Simulation summary

We ran r²SCAN on the point defect Rh$_{\mathrm{Re}}$ in Re (No. 194) (remark: not checked against measurements) and found that its heat of solution of Rh from bulk rhodium is -0.55 eV.

We ran r²SCAN on the point defect Os$_{\mathrm{Ta}}$ in TaN (No. 187) (element-rich limits at μ$_i$ = μ$_i$(pure element) or where a vacancy formation energy reaches zero, other compounds neglected) (remark: not checked against measurements) and found that its heat of solution of bulk osmium at the Ta-rich limit is 4.96 eV and its heat of solution of bulk osmium at the N-rich limit is 2.31 eV.